[HSE] GeS, nanosheet: IP = 5.5 eV
[HSE06@PBE] GaAlN2 (P3m1), (11-20) surface, 7.9 Å film: IP = 6.6 eV
[DFT-LDA] CdZnO2 (R3m), (11-20) surface, 10.0 Å film: IP = 6.0 eV
[GGA-PBE] rhombohedral YAlO3(11-20) slab (No. 167), 5.3 Å film: IP = 6.2 eV
[GGA-PBEsol] phenacite-type Ge3N4(0001) slab, 7.7 Å film: IP = 6.0 eV
[GGA-PBE] trigonal Cd4S3Se(11-20) slab (No. 156), 10.6 Å film: IP = 5.9 eV
[LDA+U] orthorhombic NiTiO2Br2 (No. 25), nanosheet, 1 layer (remark: doubtful): IP = 6.6 eV
[DFT-LDA] zinc-blende InN(110) slab, 14.1 Å film: IP = 5.5 eV
[PBE0@PBE] hexagonal ZnTe(10-10) slab (No. 186), 14.8 Å film: IP = 6.0 eV; vs measured: ZnTe (cubic): ionisation energy 5.76 eV (298 K, photoelectric threshold)
[RPBE] chlorargyrite (AgCl), (001) facet, 11.2 Å film: IP = 5.5 eV; vs measured: AgCl (Fm-3m): ionisation energy 7.55 eV (UPS)
[PBE+D3(BJ)] tetragonal In2GaP3(100) slab (No. 119), 8.1 Å film: IP = 5.2 eV
[DFT-LDA] SiO2, (110) film, about 12 Å thick: IP = 8.3 eV
[HSE06@PBE] SnPt2S6 (P-31m), sheet, 2 layers: IP = 6.8 eV
[DFT-LDA] ZrTi3N4Cl4 (Cmm2), sheet, 1 layer (remark: doubtful): IP = 6.8 eV
[HSE06@PBE] wurtzite MgS (P63mc), (10-10) surface, 10.5 Å film: IP = 7.1 eV
[RPBE] HfSnS4, nanosheet: IP = 6.6 eV
[DFT-LDA] Al2SeS, substitutional cadmium on the aluminum site (next to 1 Al and 3 S) in a sheet, 4.17% Cd (remark: doubtful): IP = 5.8 eV
[GGA-PBEsol] GaP(110) slab, 5.8 Å film: IP = 5.4 eV; vs measured: ionisation energy 5.98 eV (single crystal, (110) face, 1x1 surface)
[GGA-PBE] trigonal In2NP(11-20) slab (No. 156), 7.8 Å film: IP = 5.3 eV
[GGA-PBEsol] trigonal InBPAs(11-20) slab (No. 156), 7.4 Å film: IP = 4.9 eV
[TPSS] tetragonal LiInO2(110) slab, 4.6 Å film: IP = 4.9 eV
[HSE] trigonal Mg2SSe(11-20) slab (No. 156), 8.3 Å film: IP = 7.0 eV
[r²SCAN+rVV10] Mg4I3Br5, nanosheet: IP = 6.6 eV
[r²SCAN] rhombohedral HgZnS2(11-20) slab (No. 160), 7.9 Å film: IP = 6.1 eV